Compound & Case & Method & Remark & Result \\
\hline
hydroxylated monoclinic HfO₂(-111) surface (2.3 terminal OH/nm², 2.3 bridging OH/nm²) & C atom (bonded to 3 H and C; one of 6 alike) of intact adsorbed 2,2,6,6-tetramethyl-3,5-heptanedione (enol), adsorption density 0.57 nm⁻² & r2SCAN ΔSCF on r2SCAN+rVV10 geometries & its lab check passed, but had no case like this; at best metastable, as a reacted form is lower & C 1s core-level binding energy (CLBE, from the surface's pre-adsorption vacuum level, aligned to one measured peak) 290.12 eV \\
Co atom dissolved interstitially in amorphous La₂Hf₂O₇ & q = 0, ensemble mean over amorphous models, lowest-energy site in each & DFT-r2SCAN & this method missed its lab check; a learned potential made the glass & NN distance around Co 1.79 Å \\
amorphous SiO_x (x = 1.75) in a supercell of composition Si₄₀O₇₀ & one He atom, at one cell's bottleneck, in a ring of 10 Si and 9 O atoms, centred 2.19 Å from the nearest atom of the undisturbed glass, closest contact He to O 2.36 Å, at the transition state & r2SCAN+rVV10 & the glass is a bond-switching model & ω_harm of the guest (highest mode, fixed host) 460 cm^-1; harmonic wavenumber ν̃ of the 2nd highest guest mode in a rigid glass matrix 240 cm^-1 \\
(001) face of silicon (2×1 structure, rest of the surface covered with H) & band of the Ge-B stretch of BH2 bonded to Ge and Si (mixed with the wag of BH2 bonded to Ge and Si; bend of SiH bonded to B and two Si; the higher in wavenumber of 2 such; one mode per cell) at the reacting site after the step BH3(g) → BH2* + H* (at the two atoms of one dimer (bare Si and bare Ge)), 2.4 nm² surface cell & r2SCAN+rVV10 & not checked against measurements; other bonds also changed, which the equation doesn't show; the product may have lower forms & IR intensity per cell with the field normal to the surface 0.5 km/mol \\
reaction Rh(acac)(CO)2(g) + 19/6 O3(g) → Rh(s) + 3 CO2(g) + 4 CO(g) + 7/2 H2O(g) & acac: acetylacetonate & ωB97M-V with measured sublimation enthalpies & this method missed its lab check & ΔHr at 298 K -24.73 eV \\
amorphous In-Zn oxide (In:Zn = 5:1) & In atom (bonded to 5 O and 1 H; to 5 O without the defect; 1.99 Å from the defect) at interstitial H (charge -1; as H on metal; nearest metals In at 1.9 Å, In at 2.0 Å, Zn at 2.7 Å, In at 3.2 Å and In at 3.4 Å) & HSE06 on r2SCAN geometries & such values missed their lab check, which had only other elements; a learned potential made the glass; usually not the lowest form at this charge & ¹¹⁵In quadrupolar coupling constant C_Q 190 MHz \\
amorphous oxide with a metal composition of In:Ga:Zn = 2:3:1 & O atom (bonded to 2 Ga and 1 Zn; to 2 Ga without the defect; 3.92 Å from the defect) at an O vacancy (charge +2; the missing O was bonded to 2 In, 1 Ga and 1 Zn; nearest metals In at 2.0 Å, Zn at 2.0 Å, In at 2.4 Å, Ga at 2.6 Å and Ga at 3.6 Å) & DFT-r2SCAN & such values missed their lab check; a learned potential made the glass & ¹⁷O quadrupole coupling C_Q (eQV_zz/h) -6.43 MHz; quadrupolar asymmetry 0.56 \\
α-cristobalite SiO₂(101) with a surface NH₂ density of 4.9 nm⁻² & etch step (*O)SiF3 + HF(g) → *OH + SiF4(g) (HF breaking the last Si-O back bond; once the site has reacted with 2 HF), cell area 1.63 nm² & r2SCAN+rVV10 & the surface is metastable, as it has a lower form; charges from the smooth valence density & Bader charge of the reacting Si atom at the transition state 3.30 e; Bader charge of the reacting O atom at the transition state -1.55 e; Bader charge of the reacting F atom at the transition state -0.86 e; Bader charge of the reacting H atom at the transition state 0.67 e \\